First-principles data

formula & space group & case & method & remark & result \\
\hline
amorphous TiO₂ surface with an OH density of 4.1 nm⁻² & - & bis(ethylcyclopentadienyl)ruthenium adsorbed on a full inhibitor layer of pyridine (bound by pyridine + H* → C5H6N*; 1.4 per nm²), less one molecule per cell,, 1.46 nm² cell, gas at 10 Pa & transition-state theory on rev-vdW-DF2//r²SCAN+rVV10 & not checked against measurements; one patch of a glass that a learned potential made; with estimated vibrations & log10 θeq of the intact molecule at 250 °C, neglecting reactions -7.4 \\
the reaction NbH2Cp2* → NbH2(Cp)* + (Cp)* on Si-terminated NbSi2(10-12) & - & - & harmonic transition-state theory on optB88-vdW//rev-vdW-DF2 & the same calculation in rev-vdW-DF2 missed its lab check on barriers; the surface itself rearranges; a much lower path may exist; the saddle is mainly another motion than the bond's breaking & log10 of the reverse rate constant in s⁻¹ at 300 °C, per site at unit coverages -11.4 \\
tellurium–tantalum neutral-atom pair in isolation & - & lowest electronic state found, relative to the separate atoms & scalar-relativistic r²SCAN & not checked against measurements; lacks spin-orbit coupling, which matters here & interaction energy at a separation of 1.8 Å 7.285 eV; interaction energy at a separation of 2 Å -0.093 eV; interaction energy at a separation of 2.2 Å -3.155 eV \\
clean Ru(0001) surface & - & tricarbonyl(1,3-cyclohexadiene)ruthenium adsorbed, 1.01 nm² cell & r²SCAN+rVV10 & - & adsorption-induced dipole moment per cell, positive if its positive end points away from the surface 0.52 e Å; adsorption-induced work function change -0.96 eV; zero-point energy correction to the adsorption energy -0.05 eV; adsorption entropy from harmonic vibrational frequencies at 250 °C and 1 bar -247 J/(mol K) \\
Sc-substituted polar orthorhombic HfO₂ with Sc on 6.25% of cation sites and 1.56% of the O sites vacant to compensate it & - & stress-free, one quasi-random Hf30Sc2O63 cell & r²SCAN+rVV10 & - & volume per cation 33.14 Å3; mean anion polar displacement (fluorite reference) 0.273 Å \\
Ge dangling bond (backed by three O) with added F near the interface of nitrided GeO2 on Ge(001) & - & 5.1 Å into the amorphous GeO2 from interface 1 & hybrid DFT (HSE06) & one site in one model; the site was built around H, so may be tight; a lower structure may be missing; not checked against measurements & detachment energy of fluorine as a free atom, with the charge state staying at 0 5.27 eV; dissociation energy to release a free F atom with the Fermi level at the CBM of Ge (positive if bound) 5.03 eV \\
interstitial H in amorphous In-Ga oxide (In:Ga = 1:5) & - & 180-atom sample no. 5 & r²SCAN + transition-state theory & a learned potential made the glass; the activation energy is too high, to judge by measurements & log₁₀(D / cm² s⁻¹) at 100 °C for EF = E_CBM, including trapping at q = -1 -16.7; log₁₀(D / cm² s⁻¹) at 200 °C for EF = E_CBM, including trapping at q = -1 -13.7; log₁₀(D / cm² s⁻¹) at 300 °C for EF = E_CBM, including trapping at q = -1 -11.7; log₁₀(D / cm² s⁻¹) at 400 °C for EF = E_CBM, including trapping at q = -1 -10.3 \\
B_Se in free-standing monolayer 2H-WSe₂ & - & - & dielectric-dependent range-separated hybrid r²SCAN & - & stable charge state at midgap Fermi level -1 e; most positive stable charge state 1 e; lower end of the range of stable charges -1 e \\
gaseous TaI & - & name: tantalum monoiodide & ωB97M-V//ωB97X-D3(BJ) & a ground state's spin is unsure & ΔE_elec(triplet − quintet) -0.12 eV \\
wurtzite gallium nitride & - & Al–H complex (Al_Ga–Hᵢ), charge +1, Cs symmetry, local vibrational mode: the 2nd highest of 6 & PBEsol at r²SCAN's lattice & may lie within the host's longitudinal optical band & ω_harm 733 cm⁻¹ \\
Sc-doped antipolar orthorhombic Pbca ZrO₂ with 6.25% Sc on the cation sites and 1.56% charge-compensating O vacancies on the O sites & - & clamped to the polar phase's (001) plane at -3% biaxial strain, in its own lowest orientation, one quasi-random Zr30Sc2O63 cell & r²SCAN+rVV10 & - & average AIM (Bader) charge of Sc 2.11 e; average AIM (Bader) charge of Zr 2.68 e; average AIM (Bader) charge of O -1.34 e \\
amorphous indium-zinc oxide (1:2 In:Zn) & - & Zn atom (neighbours O at 1.93, 1.93 and 1.94 Å; H at 1.78 Å; nearest metal Zn at 3.07 Å; 1.78 Å from the defect) at interstitial H (charge 0; as H on metal; nearest metals Zn at 1.8 Å, Zn at 1.8 Å, In at 3.0 Å, In at 3.1 Å and Zn at 3.2 Å) & DFT (r2SCAN) & a learned potential made the glass; the structure isn't a minimum in HSE06; the isotropic part lacks core polarization; this form is never the stable one in HSE06 & a_iso(⁶⁷Zn) -32.8 MHz; ⁶⁷Zn hyperfine principal value (smallest in magnitude) -15.7 MHz; intermediate-magnitude principal component of the zinc-67 hyperfine interaction -39.2 MHz; principal value of A(⁶⁷Zn) with the largest magnitude -43.5 MHz \\
elementary step *Al(acac) → *Al + *acac over Ir(111) & - & acac: acetylacetonate & rev-vdW-DF2 & DFT didn't follow the whole path & TS Al···O distance (bond cleavage) 2.67 Å; ν_imag of the transition state (magnitude, slab frozen) 114 cm⁻¹; Q_ads^TS (Bader, net) 0.58 e; ZPE difference between transition state and initial state -0.07 eV \\
the gas-phase dissociative electron attachment e⁻ + GeI4 → GeI3 + I⁻ & - & - & ωB97M-V//ωB97X-D3(BJ) & not checked against measurements & thermochemical onset at 0 K -0.72 eV \\
gas-phase conversion of NbF₅ to Nb(SiH₃)F₄ via silylation by Si₂H₆ with release of SiH₃F & - & - & ωB97M-V//ωB97X-D3(BJ) & - & transmission coefficient κ (Eckart tunneling, highest TS, 100 °C) 1; transmission coefficient κ (Eckart tunneling, highest TS, 200 °C) 1; transmission coefficient κ (Eckart tunneling, highest TS, 300 °C) 1; transmission coefficient κ (Eckart tunneling, highest TS, 400 °C) 1 \\
low-density non-crystalline InGaZnO₄ (mass density 5.24 g/cm³) & - & O atom (bonded to 2 Ga and 1 Zn; 3.59 Å from the defect) at an O vacancy (charge 0; the missing O was bonded to 1 In, 2 Ga and 1 Zn; nearest metals Zn at 1.7 Å, Ga at 1.8 Å, Ga at 1.9 Å, In at 2.5 Å and Zn at 3.7 Å) & DFT (r2SCAN) & not checked against measurements; a learned potential made the glass; with the core hole its sign may differ & O 1s binding energy shift in the initial-state approximation, relative to the O mean in the pristine film -0.38 eV; ΔEB(O 1s, initial state) with respect to the same site in the defect-free cell -0.29 eV \\
[TiO(H₂O)₅]²⁺ + HF ⇌ [TiF(OH)(H₂O)₄]²⁺ + H₂O in water & - & - & ωB97M-V/SMD//B3LYP-D4 with 12 explicit outer waters & not checked against measurements, and ωB97M-V/SMD's mean absolute error on binding constants is 1.8 log units; a structure keeps a stray imaginary mode & decadic logarithm of Keq at 25 °C 6.0; standard Gibbs free energy change for the reaction at 25 °C -34.5 kJ mol⁻¹ \\
wz-Al₀.₆₇Sc₀.₃₃N with a cation-site Ga concentration of 16.7% & - & (0001) film at +2% biaxial strain, one quasi-random Al24Sc16Ga8N48 cell, uniform polarization reversal through the layered hexagonal structure & DFT (PBEsol) & the same calculation in r2SCAN+rVV10 missed its lab check; real films switch at far lower fields & intrinsic switching field from the maximum slope of the energy path, forward 13.6 MV/cm; backward-switching intrinsic Ec, from the steepest gradient of the energy–polarization path 13.5 MV/cm \\
amorphous HfO₂ surface with an OH density of 6.7 nm⁻² & - & reaction HfCpCl3 → Hf(C5H5)Cl2* + Cl* (HfCpCl3 = trichloro(cyclopentadienyl)hafnium), 1.19 nm² cell, gas at 10 Pa & transition-state theory on ωB97M-V//r²SCAN+rVV10 & r2SCAN+rVV10 missed its lab check on sticking probabilities; one patch of a glass that a learned potential made & common logarithm of the forward reaction rate coefficient (per second, from the adsorbed state) at 250 °C 5.7 \\
gaseous GeBr & - & name: bromogermylidyne radical & B2GP-PLYP-D3(BJ)//ωB97X-D3(BJ) & not checked against measurements & VIE 7.35 eV; adiabatic ionization energy 7.26 eV; VEA 1.15 eV; adiabatic electron affinity (AEA) 1.32 eV; vertical detachment energy (VDE) of the anion 1.46 eV \\
reaction [Hf(OH)₂(H₂O)₆]²⁺ + NH₂OH ⇌ [Hf(NH₂O)(OH)(H₂O)₅]²⁺ + 2 H₂O in aqueous solution & - & ligand, in any protonation state: hydroxylamine & r²SCAN-D4/SMD//B3LYP-D4 with 12 explicit outer waters & not checked against measurements, and ωB97M-V/SMD's mean absolute error on binding constants is 1.8 log units & decadic logarithm of Keq at 25 °C 5.2 \\
Ru (single atom) / free-standing pristine 1L 1T-SnS₂ & - & where it lands, in a periodic sheet of 48 atoms & HSE06+rVV10 on r²SCAN+rVV10 geometries & - & highest occupied level relative to vacuum on the atom side -5.92 eV; LUMO energy relative to the vacuum level on the atom's side -5.03 eV \\
dissociative electron ionisation of an isolated SOBr₂ molecule into SBr₂⁺, atomic oxygen and 2 outgoing electrons & - & - & B2GP-PLYP-D3(BJ)//ωB97X-D3(BJ) & not checked against measurements & thermochemical onset at 0 K 13.25 eV \\
protolytic elimination of HCl from WO₂Cl₂ + HI to form WO₂ClI in the gas phase & - & - & ωB97M-V//ωB97X-D3(BJ) & - & transmission coefficient κ (Eckart tunneling, highest TS, 100 °C) 1.3; transmission coefficient κ (Eckart tunneling, highest TS, 200 °C) 1.2; transmission coefficient κ (Eckart tunneling, highest TS, 300 °C) 1.1; transmission coefficient κ (Eckart tunneling, highest TS, 400 °C) 1.1 \\
zincblende GeSi & - & substitutional Hf impurity at the Si site (HfSi), ordered model, neutral, 1e20 defects/cm³ & HSE06 (partly with r²SCAN force constants) + T-matrix and Boltzmann transport & the same calculation in r2SCAN missed its lab check; from a small supercell, whose images affect the defect strongly; the real, disordered material conducts heat much less well & LTC at 300 K with the defect modelled solely by its mass difference ΔM 46.0 W m-1 K-1; lattice thermal conductivity at 300 K with defect scattering from force-constant changes only 41.5 W m-1 K-1 \\
gaseous In(OAc)2⁻ & - & singlet, anion of: bis(acetato)indium & ωB97X-D3(BJ) & - & length of the shortest bond between central In and ligand O 2.327 Å; max. central atom-ligand distance d(In-O) 2.654 Å; smallest angle subtended at indium by two bonded oxygen atoms 53 deg; max. bond angle O-In-O 120 deg \\
TiN(100) (clean surface) & - & inhibitor layer of trimethylamine (bound by NMe3 → C3H8N* + ½ H2), 1.78 nm² cell, 0.6 molecules per nm² & r²SCAN+rVV10 & its electronic state is in doubt; this layer may not form & A_vdW/A_surface, with A_vdW the area covered by the molecules' van der Waals spheres 0.16; maximum gap diameter, d_max 12.4 Å; average layer height above the surface, taken at the molecules' uppermost atoms 3.9 Å \\
wurtzite AlN & P63mc & Y on Al's site next to a vacancy of Al, in its lowest form at each charge & hybrid DFT (HSE06) & not checked against measurements & lowest eigenvalue of the elastic dipole tensor in charge state -2, with the Fermi level at the VBM (positive for lattice expansion) -3.0 eV; intermediate principal value of the elastic dipole tensor (positive = expansive) for charge state -2, Fermi level at the VBM 30.3 eV; P_max(q = -2, EF = E_VBM), largest eigenvalue of the elastic dipole tensor (positive = expansion) 31.3 eV \\
MnP-type NiSi & Pnma & Mg on Ni's site & DFT (PBEsol) & not checked against measurements & lowest principal value of the force dipole tensor (positive when it dilates the crystal) 9.9 eV; intermediate eigenvalue of the elastic dipole tensor (positive for lattice expansion) 12.3 eV; maximum eigenvalue of the elastic dipole tensor Pij (positive = expansive) 12.3 eV \\
OH/NH-covered β-Si₃N₄(0001), with 6.0 OH nm⁻² and 6.0 NH nm⁻² & - & reaction O-H* + Hf(NMe2)4 → O-Hf(NMe2)3* + HNMe2 (Hf(NMe2)4 = tetrakis(dimethylamido)hafnium) at a full inhibitor layer of (dimethylamino)trimethylsilane (bound by SiMe3(NMe2) + H* → SiC3H9* + C2H7N; 2.0 per nm²), less one molecule per cell,, 1.50 nm² cell, gas at 10 Pa & transition-state theory on r²SCAN+rVV10 & not checked against measurements; from a constrained structure, not a true saddle; the slab has a lower form; with estimated vibrations & kB T² d ln k/dT for the reaction from the adsorbed state at 250 °C 0.17 eV; log10 of the pre-exponential factor for the reaction from the adsorbed state in s⁻¹ at 250 °C 13.1; common logarithm of the forward reaction rate coefficient (per second, from the adsorbed state) at 250 °C 11.5; log kb (base 10, backward reaction, s⁻¹) at 250 °C 4.3; base-10 logarithm of the reactive sticking coefficient, 250 °C 0.0 \\
step SiH₄* + Br* → SiH₃* + HBr* on the Si-terminated (112) facet of the tetragonal phase of WSi₂ & - & - & rev-vdW-DF2 & this method missed its lab check & ETS − EIS, with the reactants adsorbed separately as the initial state 1.33 eV \\
gaseous OsH(O)3(SiH3O) & - & - & ωB97X-D3(BJ) & a species has a lower, rearranged form & molecular dipole moment 2.04 D \\